HSE06 on r2SCAN geometries predicts that a Zn atom (bonded to 4 O; 3.91 Å from the defect) at an O vacancy holding two H (charge 0; as two H on metals; the missing O was bonded to 2 In and 2 Zn; nearest metals Zn at 2.1 Å, Zn at 2.2 Å, In at 2.2 Å, In at 2.5 Å and Zn at 3.5 Å) in amorphous In-Ga-Zn oxide (In:Ga:Zn = 1:1:2) (remark: such values missed their lab check; a learned potential made the glass) has a quadrupole coupling C_Q of ⁶⁷Zn of -12.1 MHz.

r2SCAN ΔSCF gives an O atom (neighbours In at 2.02 Å (which has 4 O), In at 2.06 Å (6 O), In at 2.22 Å (6 O); 3.05 Å from the defect) at an O vacancy holding one H (charge +1; as H on metal; the missing O was bonded to 3 In and 1 Ga; nearest metals Ga at 1.8 Å, In at 2.3 Å, In at 2.4 Å, In at 2.8 Å and In at 3.7 Å) in a-InGaO (In:Ga = 3:1) (remark: not checked against measurements; a learned potential made the glass; without the cell's charged background, about 0.2 eV higher per unit of positive charge) a core-level O 1s binding-energy shift (relative to its element's mean in the defect-free film) of 0.33 eV.

rev-vdW-DF2//r2SCAN+rVV10 gives MoF6 adsorbed on a full inhibitor layer of ethanol (bound by EtOH → C2H5O* + ½ H2; 6.7 per nm²), less one molecule per cell, on clean (100)-oriented TiN surface (1.78 nm² cell) (remark: not checked against measurements) a molecular adsorption energy (negative if bound) of -3.24 eV.

DD-PBE0 predicts that N on O's site in amorphous InGaZnO4 (cooled at 3 K/ps) (at an O site originally bonded to Ga at 1.82 Å, Zn at 1.91 Å, In at 2.07 Å) (remark: a learned potential made the glass; not checked against measurements, and a related check on crystals missed; one site in one model) has a transition level below conduction band (+1/-1) of 1.03 eV and a transition level above valence band (+1/-1) of 2.48 eV.

r2SCAN ΔSCF on r2SCAN+rVV10 geometries predicts that a Cl atom (bonded to Al and 2 Ru of the surface) of reacted SiH2Cl2 (split into ClSi (on Ru), 2 × H (on Ru) and Cl (on Al and Ru)) on RuAl(110) (clean surface) (coverage 1.00 per nm²) (remark: its lab check passed, but had no case like this; other products may be lower) has a core-level Cl 2p3/2 binding energy (from the Fermi level, calibrated to one measured line) of 198.84 eV.

CCSD(T)//ωB97X-D3(BJ) gives the reaction P(O)H2(g) → PH2(g) + O(g) (remark: not checked against measurements) a bond dissociation energy at 0 K of 4.56 eV.

DFT (LDA) gives ZrO2:Bi (6.25 cat%) in the monoclinic P21/c phase with compensating V_O on 1.56% of sites (stress-free, one quasi-random Zr30Bi2O63 cell) (remark: not checked against measurements) a calculated band gap (counting any defect levels) of 2.4 eV.

r2SCAN+rVV10//rev-vdW-DF2 gives Si2H6* dissociation to SiH3SiH2* + H* on O/Ru(0001) with 11.8 O atoms/nm² (1.02 nm² cell) (remark: the same calculation in rev-vdW-DF2 missed its lab check on clean surfaces' barriers; it may split as it lands) an activation barrier from the adsorbed reactant of 0.02 eV.

DFT-HSE06 predicts that the F–vacancy complex (FO–VO) in polar orthorhombic HfO2 (Pca2_1, no. 29) (in its lowest form at each charge) (remark: not checked against measurements) has a transition level above valence band (+1/0) of 5.08 eV, a pressure coefficient of the transition level's height above the valence band (+1/0) of 4 meV/GPa and a pressure coefficient of the transition level's depth below the conduction band (+1/0) of 4 meV/GPa.

r2SCAN+rVV10 gives EtCpH adsorbed on α-cristobalite SiO2(101) with 4.9 single silanols per nm² (coverage 0.61 per nm², intact) a net Bader charge on the adsorbate of 0.07 e and a vacuum level shift on adsorption of -0.24 eV.

r2SCAN with semicore states predicts that an O atom (bonded to 1 In, 1 Ga and 2 Zn at 1.89 to 2.24 Å) in amorphous In-Ga-Zn oxide (In:Ga:Zn = 4:1:1) (defect-free, quenched sample 4) (remark: such values missed their lab check; a learned potential made the glass; the sign means little, as η is near 1) has a quadrupole coupling C_Q of ¹⁷O of -2.02 MHz.

a mean-field microkinetic model on rev-vdW-DF2 (worse than guessing on published processes) gives thermal ALD of Al3Sc on Al/Sc-terminated Al3Sc(111) from Sc(Me-amd)Cp2, then Al(CH3)2Cl, then H2 (doses: 10 Pa for 2 s then 100 Pa for 10 s then 100 Pa for 10 s, with 5 s purges, Me-amd: N,N'-dimethylacetamidinate) (remark: this model missed its lab check; the model has no sink for the precursor's carbon, so any that stays limits growth; saturation is unsure, as dense layers rebuild the surface; the cycles deposit an excess of the co-reactant's metal, with solid AlN favoured; the co-reactant alone keeps depositing its own metal) a net Al growth per cycle (400 °C) of 12 atoms/nm² and a net Sc growth per cycle (400 °C) of 0.059 atoms/nm².

HSE06 on r2SCAN geometries (VASP) gives C on Si's site at the double Shockley stacking fault (6,2) on (0001) in C1 Si1 (P6_3mc, no. 186) (4H polytype, Zhdanov numbers counted towards the Si face, charge 0) (remark: not checked against measurements) a segregation energy (on the site nearest the fault plane, negative if bound, from the bulk's cubic site) of 0.008 eV.

r2SCAN+rVV10 predicts that the band of the bend of SiH bonded to three Si (2 modes per cell) at the reacting site after the step GeH4(g) → GeH3* + H* (at two bonded surface atoms (bare Si and bare Si)) on otherwise H-saturated Si(110) surface (1.3 nm² cell) (remark: the product may have lower forms) has a harmonic wavenumber of the band's lowest mode of 625 cm-1 and a harmonic wavenumber of the band's highest mode of 636 cm-1.

optB88-vdW on rev-vdW-DF2 geometries predicts that an ordered monolayer of the sulfonic acid C12H26O3S (R-SO3H → RSO3* + ½ H2, R = dodecyl) on pristine (0001) facet of Co (4.76 molecules per nm², 1 per cell) (remark: not checked against measurements) has a reaction energy per molecule (from the uncoated surface and the gas, negative if favourable) of -2.75 eV.

r2SCAN+rVV10 gives La-doped layered hexagonal Al0.75Sc0.25N (16.7% of cation sites, layers held flat) (clamped to the wurtzite phase's (0001) plane at +1% biaxial strain, one quasi-random Al28Sc12La8N48 cell) a volume per cation site of 24.27 Å³, a c/a ratio of 1.430 and a mean in-plane stress (positive if tensile) of -12.0 GPa.

scalar-relativistic Hartree-Fock gives the lithium–boron neutral-atom pair in isolation (lowest electronic state found, relative to the separate atoms) (remark: not checked against measurements) an interaction energy (0.25 Å apart) of 308.8 eV, an interaction energy (0.3 Å apart) of 213.7 eV, an interaction energy (0.35 Å apart) of 151.3 eV, an interaction energy (0.4 Å apart) of 109.3 eV, an interaction energy (0.45 Å apart) of 80.52 eV and an interaction energy (0.5 Å apart) of 60.56 eV.

PBEsol ΔSCF on HSE06 geometries gives a Ga atom (bonded to 3 N at 1.99 to 2.03 Å and 1 Al at 2.69 Å; 1.6 Å from the defect's centre; 0.7 Å into the GaN from the interface at the Ga face (0001) of GaN) at an O vacancy (charge 0; 0.8 Å into the amorphous Al2O3 from the interface at the Ga face (0001) of GaN) in a stack of Al2O3/GaN(0001) interface (remark: atoms' shifts narrowly missed their lab check; one small model of the interface; the glass has partly ordered) a core-level Ga 2p binding-energy shift (relative to the same atom without the defect) of -0.44 eV, an initial-state part of the Ga 2p shift (relative to the same atom without the defect) of -0.01 eV and a final-state (screening) part of the Ga 2p shift (relative to the same atom without the defect) of -0.43 eV.

rev-vdW-DF2 gives one Ga atom on free-standing monolayer 1H-NbS2 with two S vacancies, one in each face and as close as they can be (at the transition state for passing through) a distance from the sheet's mid-plane of 0.40 Å, a Bader charge of Ga of -0.14 e, a Hirshfeld moment of Ga of 0.00 μB, a net spin moment of 0 μB, a shortest Ga-Nb distance of 2.52 Å and a deformation energy of the sheet of 1.91 eV.

DFT-r2SCAN gives an In atom (bonded to 6 O; 3.53 Å from the defect) at interstitial H (charge -1; as a hydroxyl; nearest metals Ga at 2.4 Å, Zn at 2.5 Å, Ga at 2.8 Å, Ga at 2.9 Å and In at 3.0 Å) in amorphous In-Ga-Zn oxide (In:Ga:Zn = 4:2:3) (remark: such values missed their lab check, which had only other elements; a learned potential made the glass; it may ionize in a larger cell; metals trap two of the electrons, and in HSE06 such forms are almost never as stable as charge +1; includes a lasting rearrangement of the glass) a quadrupole coupling C_Q of ¹¹⁵In of -317 MHz and a field-gradient asymmetry η of 0.27.

DFT (LDA) predicts that wurtzite GaN alloyed with Y at 16.7% of the cation sites ((0001) film at -2% biaxial strain, one quasi-random Ga40Y8N48 cell, single domain) (remark: not checked against measurements) has an elastic constant C11 of 308 GPa, an elastic constant C12 of 156 GPa, an elastic constant C13 of 128 GPa, an elastic constant C33 of 324 GPa and an elastic constant C44 of 66 GPa.

DFT-r2SCAN predicts that the 18 O atoms (those within 4 Å of the defect) at an O vacancy holding two H (charge 0; as two H on metals; the missing O was bonded to 2 In and 2 Zn; nearest metals Zn at 2.0 Å, In at 2.1 Å, In at 2.2 Å, Zn at 2.5 Å and Zn at 3.4 Å) in a-In–Ga–Zn–O with cation ratio In:Ga:Zn = 2:1:1 (remark: not checked against measurements; a learned potential made the glass) has a mean initial-state O 1s binding-energy shift (relative to the same atoms without the defect) of 0.10 eV.

DFT-r2SCAN predicts that an In atom (bonded to 6 O; to 5 O without the defect; 2.55 Å from the defect) at interstitial H (charge -1; as a hydroxyl; nearest metals In at 2.5 Å, In at 2.8 Å, In at 2.8 Å, In at 3.1 Å and In at 3.4 Å) in a-InZnO (In:Zn = 2:1) (remark: such values missed their lab check, which had only other elements; a learned potential made the glass; metals trap two of the electrons, and in HSE06 such forms are almost never as stable as charge +1; includes a lasting rearrangement of the glass) has a quadrupole coupling C_Q of ¹¹⁵In of 114 MHz and a field-gradient asymmetry η of 0.48.

transition-state theory on optB88-vdW//r2SCAN+rVV10 (no better than guessing on published processes) predicts that the initial uptake of (1-ethyl-1,4-cyclohexadiene)(ethylbenzene)ruthenium after the inhibitor butanal (100 Pa; a layer with a one-molecule gap in each cell wherever it stays) on bare TiN(100) versus amorphous SiO2 with 4.1 OH per nm² (precursor at 10 Pa) (remark: r2SCAN+rVV10 missed its lab check on sticking probabilities; first steps on ideal surfaces, not a film's selectivity; one patch of a glass that a learned potential made; the reference surface relaxed to a lower form; the slab has a lower form; this approach missed its lab check on selectivity; uptake on SiO2 is rough; uptake on TiN(100) is rough) has a log10 of the uptake rate on TiN(100) over that on SiO2 (150 °C) of -27.5.